Simulation summary

crystal & case & theory & remark & result \\
\hline
D022 Al3Hf(112) under a thin melt-quenched TiN layer & surface cell of 116 Å², layer of 45 atoms/nm², ensemble average over 2 samples & r2SCAN & a learned potential made the layer & average interfacial Al-N bond length (added atoms to substrate) 1.98 Å; average interfacial Al-Ti bond length (added atoms to substrate) 2.89 Å; average interfacial Hf-N bond length (added atoms to substrate) 2.21 Å; average interfacial Hf-Ti bond length (added atoms to substrate) 3.15 Å \\
L12 Al3Zr(111) with one adsorbed N atom per cell & 116 Å² surface cell & r2SCAN & - & average interfacial Al-N bond length (added atoms to substrate) 1.84 Å; average interfacial Zr-N bond length (added atoms to substrate) 2.00 Å \\